Measurements on ZnO (P63mc) find an electron mass of 0.28 m_e (hexagonal (C6v), single crystal). Calculations on wurtzite zinc monoxide (P6₃mc, No. 186) with HSE06 hybrid DFT yield an electron band mass of 0.24 m_0.